Mo₂NiB₂(1 2 1) surface (space group Immm, #71), spin-restricted
functional: DFT-r2SCAN
E_vac − EF: 4.5 eV

Cu3SbSe4 (space group I-42m), (102) surface
functional: DFT-r2SCAN
E_vac − EF: 5.3 eV

Zr₄BN₂(0 0 1) surface (space group C2/m, #12)
functional: DFT-r2SCAN
E_vac − EF: 3.3 eV

VMnB₃(1 3 1) surface (space group Cmcm, #63)
functional: DFT-r2SCAN
E_vac − EF: 4.7 eV

Ti₂TaGe₂(2 0 1) surface (space group P4/mbm, #127)
functional: DFT-r2SCAN
E_vac − EF: 4.5 eV

Ta₃O₂(0 1 0) surface (space group Aem2, #39)
functional: DFT-r2SCAN
E_vac − EF: 3.9 eV

ScTi₂N₂(011̄5) surface (space group R3̄m, #166)
functional: DFT-r2SCAN
E_vac − EF: 3.5 eV

Zr₂Al₃(1 2 0) surface (space group Fdd2, #43)
functional: r²SCAN+rVV10
E_vac − EF: 4.3 eV